Simulation summary

At the r2SCAN+SOC level, a neutral Ga-on-C antisite in Ti2GaC (R-3m) (28-atom cell, from the pure elements) (remark: doubtful: it includes the strain energy of another functional's geometry) shows a formation energy of 4.91 eV.

At the r2SCAN level, a neutral Se vacancy (site 3 of 3) in Cd3Hg2Se5 (Cm) (30-atom cell, from the pure elements) shows a formation energy of 2.10 eV.

At the PBEsol level, a neutral vacant Ge site (next to 2 Ge and 2 Si) in monoclinic Sn5Ge4Si3 (Cm, #8) (relative to the pure elements, supercell of 36 atoms) shows a formation energy of -0.06 eV.

According to PET-OMat-S (machine-learned potential), a neutral Si-on-Mo antisite in Ta3MoSi2 (Fmm2) (36-atom cell, from the pure elements) has a formation energy of 1.83 eV.